Computed values

With r2SCAN meta-GGA, we obtain for CaO3Sr2 (P-3m1) a slope of the CB edge energy vs. temperature at T = 300 K in a fixed cell of -0.06 meV/K, a CBM ZPR (fixed lattice) of -133 meV and an electron–phonon renormalisation of the conduction band minimum at 300 K with fixed lattice parameters of -133 meV.

With r2SCAN meta-GGA, we obtain for bromellite (BeO) a VBM shift per unit temperature at 300 K excluding lattice expansion of 0.15 meV/K, a fixed-lattice zero-point renormalisation of the valence band edge of 398 meV and a valence band edge shift at 300 K (fixed lattice) of 415 meV.

With r2SCAN meta-GGA, we obtain for BaO3Sr2 (P-3m1) a slope of the CB edge energy vs. temperature at T = 300 K in a fixed cell of -0.05 meV/K, a CBM ZPR (fixed lattice) of -129 meV and an electron–phonon renormalisation of the conduction band minimum at 300 K with fixed lattice parameters of -122 meV.

With r2SCAN meta-GGA, we obtain for Dy2O3 (P-3m1) a VBM shift per unit temperature at 300 K excluding lattice expansion of 0.27 meV/K, a fixed-lattice zero-point renormalisation of the valence band edge of 202 meV and a valence band edge shift at 300 K (fixed lattice) of 241 meV.

With r2SCAN meta-GGA, we obtain for 4H-CSi (P63mc) a slope of the CB edge energy vs. temperature at T = 300 K in a fixed cell of -0.10 meV/K, a CBM ZPR (fixed lattice) of -92 meV and an electron–phonon renormalisation of the conduction band minimum at 300 K with fixed lattice parameters of -105 meV.

With r2SCAN meta-GGA, we obtain for α-Ga4GeO8 a slope of the CB edge energy vs. temperature at T = 300 K in a fixed cell of -0.23 meV/K, a CBM ZPR (fixed lattice) of -154 meV and an electron–phonon renormalisation of the conduction band minimum at 300 K with fixed lattice parameters of -189 meV.

With r2SCAN meta-GGA, we obtain for AgLa3Se7Sn (P63) a VBM shift per unit temperature at 300 K excluding lattice expansion of 0.25 meV/K, a fixed-lattice zero-point renormalisation of the valence band edge of 44 meV and a valence band edge shift at 300 K (fixed lattice) of 101 meV.

Calculations on 9R-BaO3Si with r2SCAN meta-GGA yield a VBM shift per unit temperature at 300 K excluding lattice expansion of 0.28 meV/K, a fixed-lattice zero-point renormalisation of the valence band edge of 328 meV and a valence band edge shift at 300 K (fixed lattice) of 363 meV.

Calculations on Cu2Se4SiZn (Pmn21) with r2SCAN meta-GGA yield a VBM shift per unit temperature at 300 K excluding lattice expansion of -0.02 meV/K, a fixed-lattice zero-point renormalisation of the valence band edge of 15 meV and a valence band edge shift at 300 K (fixed lattice) of 6 meV.

Calculations on chalcopyrite AgAlS2 (I-42d) with r2SCAN meta-GGA yield a VBM shift per unit temperature at 300 K excluding lattice expansion of 0.29 meV/K, a fixed-lattice zero-point renormalisation of the valence band edge of 84 meV and a valence band edge shift at 300 K (fixed lattice) of 140 meV.

Calculations on orthorhombic FeSi2 with r2SCAN meta-GGA yield a slope of the CB edge energy vs. temperature at T = 300 K in a fixed cell of -0.18 meV/K, a CBM ZPR (fixed lattice) of -65 meV and an electron–phonon renormalisation of the conduction band minimum at 300 K with fixed lattice parameters of -94 meV.

Calculations on N2O3Zr3 (Cmcm) with r2SCAN meta-GGA yield a VBM shift per unit temperature at 300 K excluding lattice expansion of 0.20 meV/K, a fixed-lattice zero-point renormalisation of the valence band edge of 200 meV and a valence band edge shift at 300 K (fixed lattice) of 228 meV.

Calculations on zircon-type O4VY with r2SCAN meta-GGA yield a slope of the CB edge energy vs. temperature at T = 300 K in a fixed cell of -0.14 meV/K, a CBM ZPR (fixed lattice) of -186 meV and an electron–phonon renormalisation of the conduction band minimum at 300 K with fixed lattice parameters of -203 meV.

Calculations on tetragonal O4PrV (I41/amd) with r2SCAN meta-GGA yield a VBM shift per unit temperature at 300 K excluding lattice expansion of 0.49 meV/K, a fixed-lattice zero-point renormalisation of the valence band edge of 294 meV and a valence band edge shift at 300 K (fixed lattice) of 386 meV.

With r2SCAN meta-GGA, we obtain for HgZnSe2 (Pmn21) a slope of the CB edge energy vs. temperature at T = 300 K in a fixed cell of 0.22 meV/K, a CBM ZPR (fixed lattice) of -8 meV and an electron–phonon renormalisation of the conduction band minimum at 300 K with fixed lattice parameters of 57 meV.

With r2SCAN meta-GGA, we obtain for B6Ba3Ge2O16 (P-1) a slope of the CB edge energy vs. temperature at T = 300 K in a fixed cell of -0.69 meV/K, a CBM ZPR (fixed lattice) of -328 meV and an electron–phonon renormalisation of the conduction band minimum at 300 K with fixed lattice parameters of -458 meV.

Calculations on BaGe7P12 (R-3) with r2SCAN meta-GGA yield a VBM shift per unit temperature at 300 K excluding lattice expansion of 0.10 meV/K, a fixed-lattice zero-point renormalisation of the valence band edge of 22 meV and a valence band edge shift at 300 K (fixed lattice) of 40 meV.

With r2SCAN meta-GGA, we obtain for Hg2INaO2 (P6222) a VBM shift per unit temperature at 300 K excluding lattice expansion of 0.27 meV/K, a fixed-lattice zero-point renormalisation of the valence band edge of 78 meV and a valence band edge shift at 300 K (fixed lattice) of 141 meV.

Calculations on Al7BN8 (Cm) with r2SCAN meta-GGA yield a slope of the CB edge energy vs. temperature at T = 300 K in a fixed cell of -0.23 meV/K, a CBM ZPR (fixed lattice) of -205 meV and an electron–phonon renormalisation of the conduction band minimum at 300 K with fixed lattice parameters of -234 meV.

Calculations on beta-O3Te with r2SCAN meta-GGA yield a slope of the CB edge energy vs. temperature at T = 300 K in a fixed cell of -0.14 meV/K, a CBM ZPR (fixed lattice) of -135 meV and an electron–phonon renormalisation of the conduction band minimum at 300 K with fixed lattice parameters of -155 meV.

With r2SCAN meta-GGA, we obtain for Cs3H5Mg (I4/mcm) a slope of the CB edge energy vs. temperature at T = 300 K in a fixed cell of -0.36 meV/K, a CBM ZPR (fixed lattice) of -217 meV and an electron–phonon renormalisation of the conduction band minimum at 300 K with fixed lattice parameters of -288 meV.

Calculations on sphalerite (SZn) with r2SCAN meta-GGA yield a slope of the CB edge energy vs. temperature at T = 300 K in a fixed cell of -0.26 meV/K, a CBM ZPR (fixed lattice) of -49 meV and an electron–phonon renormalisation of the conduction band minimum at 300 K with fixed lattice parameters of -104 meV.

Calculations on double perovskite Ba2O6SbY (Fm-3m) with r2SCAN meta-GGA yield a VBM shift per unit temperature at 300 K excluding lattice expansion of 0.44 meV/K, a fixed-lattice zero-point renormalisation of the valence band edge of 240 meV and a valence band edge shift at 300 K (fixed lattice) of 322 meV.

Calculations on BBa2IO3 (P-3m1) with r2SCAN meta-GGA yield a slope of the CB edge energy vs. temperature at T = 300 K in a fixed cell of -0.47 meV/K, a CBM ZPR (fixed lattice) of -124 meV and an electron–phonon renormalisation of the conduction band minimum at 300 K with fixed lattice parameters of -226 meV.